First-principles data

AlGa2SbSe3 (Cm) was studied in G0W0 with spin-orbit coupling, where its calculated energy band gap equals 1.0 eV.
Within r2SCAN, YLi (P63/mmc) is found to have a calculated energy band gap of 0.0 eV.
YB3O6 (C2/c) was studied in HSE06, where its calculated energy band gap equals 7.5 eV.
Within HSE06, CrWN2 (Amm2) is found to have a calculated energy band gap of 0.1 eV.
Within r2SCAN+rVV10, Co3Mo2ScGe3 (Imm2) is found to have a calculated energy band gap of 0.6 eV.
Within r2SCAN+rVV10, PbSnS3 (Pnma) is found to have a calculated energy band gap of 1.2 eV. When PbSnS3 (Pnma) is measured, the band gap is 1.05 eV (orthorhombic).
LiMgGeOsO6 (Pnn2) was studied in r2SCAN, where its calculated energy band gap equals 1.3 eV.
Within r2SCAN, Cr3V2Si (P3m1) is found to have a calculated energy band gap of 0.0 eV.
Within r2SCAN, MoGaAs (Fdd2) is found to have a calculated energy band gap of 0.0 eV.
Ca2SiO4 (Fd-3m) was studied in HSE06, where its calculated energy band gap equals 4.0 eV.
Within r2SCAN, WVCoN4 (Pmma) is found to have a calculated energy band gap of 0.0 eV.
Within DD-r2SCANH with spin-orbit coupling, NbNaO3 (Pna21) is found to have a calculated energy band gap of 4.5 eV. Measurements on NbNaO3 (Pbcm) find a band gap of 3.48 eV.